Calculated properties

Crystal	Symmetry	Theory	RI (long-wavelength limit)	ion-clamped dielectric constant	Optical constant n at 589 nm	Long-wavelength Δn	Δn at 589 nm	Abbe coefficient
C19H15N3O3	P-1, no. 2	r²SCAN+rVV10 shifted to the HSE06 gap	1.83	3.34	1.90	0.295	0.347	14